DFT results

r2SCAN+rVV10 run on short-circuited W(110)/Pca2_1-ZrO2(001)/W(110) heterostructure, 8 cation planes thick, bcc W strained to fit the film, abrupt single-domain model, polarization counted from cubic fluorite, with 1/2 O removed for each outermost cation at its top interface, polarized away from the top interface, at the interface that the polarization points toward (remark: not checked against measurements) finished: area-normalised count of contacts from film oxygen to electrode tungsten = 8.8 per nm², minimum d(O–W) across the interface (film O, electrode W) = 2.01 angstrom, mean contact distance d(O_film–W_electrode) = 2.08 angstrom, area-normalised count of contacts from film zirconium to electrode tungsten = 28.8 per nm², minimum d(Zr–W) across the interface (film Zr, electrode W) = 2.83 angstrom, mean contact distance d(Zr_film–W_electrode) = 3.25 angstrom